DFT results

a bilayer of HfSSe (S-Hf-Se from the bottom) on HfSSe (Se-Hf-S from the bottom) in AcB BcA stacking, sites lettered from the bottom, anions in capitals | r2SCAN+rVV10 (remark: not checked against measurements) | energy relative to AcB CaB stacking 63.35 meV per unit cell | vertical distance between the nearest atomic planes of adjacent layers 3.603 Å